First-principles data

According to PBEsol ΔSCF on r2SCAN geometries, an O atom (bonded to 3 Ti at 2.17 to 2.27 Å and 2 Zr at 2.18 to 2.43 Å; 3.3 Å from the defect's centre; 1.4 Å outside the electrode's outer plane that the polarization points away from) at Cl on O's site (1.6 Å into the orthorhombic Hf0.5Zr0.5O2 from the electrode's outer plane that the polarization points away from) in a stack of orthorhombic Hf₀.₅Zr₀.₅O₂ capacitor with TiN(111) electrodes and an excess of 5.6 oxygen atoms per nm² (remark: atoms' shifts narrowly missed their lab check; one small model of the interface; the oxide has a head-to-head domain wall; the shift's zero is unsure by a few tenths of an eV) has a core-level O 1s binding-energy shift (relative to the mean line 3 to 5.5 Å from the metal in the orthorhombic Hf0.5Zr0.5O2 without the defect) of -0.13 eV, an initial-state part of the O 1s shift (relative to the mean line 3 to 5.5 Å from the metal in the orthorhombic Hf0.5Zr0.5O2 without the defect) of 0.42 eV and a final-state (screening) part of the O 1s shift (relative to the mean line 3 to 5.5 Å from the metal in the orthorhombic Hf0.5Zr0.5O2 without the defect) of -0.55 eV.
According to r2SCAN with half a core hole, an O atom (neighbours Ga at 1.76 Å (which has 4 O), Ga at 1.84 Å (4 O), Ga at 2.31 Å (5 O); 2.77 Å from the defect) at an O vacancy (charge +2; the missing O was bonded to 3 Ga; nearest metals Ga at 2.1 Å, Ga at 2.4 Å, Ga at 3.0 Å, Ga at 3.2 Å and Ga at 3.5 Å) in amorphous Ga2O3 (remark: such values missed their lab check; a learned potential made the glass; the structure isn't a minimum in HSE06; includes a lasting rearrangement of the glass) has an oxygen K-edge absorption threshold shift ΔE relative to the same atom in the absence of the defect of 0.00 eV and an O K-edge XAS spectral centroid relative to that of the same atom in the absence of the defect of 0.03 eV.